Simulation summary

* ordered Hf0.5Zr0.5O2 (space group Pc, #7), La replacing Zr next to Si replacing Hf (La_Zr–Si_Hf), orthorhombic (polar), alternately stacked (001) planes of Hf and Zr, defect charge -1, C1 point symmetry: PBEsol at r²SCAN's lattice average Si–O bond length over 4 bonds to the defect Si 1.693 angstrom